Calculations on rock-salt hafnium(IV) carbide (space group Fm-3m) with r2SCAN yield a bulk modulus K of 246 GPa. When HfC (Fm-3m) is measured, the bulk modulus is 241 GPa (298 K).

Calculations on Sn<sub>16</sub>Zn<sub>15</sub>PdSb<sub>16</sub>P<sub>16</sub> (space group P1) with r2SCAN+rVV10 yield a bulk modulus K of 61 GPa.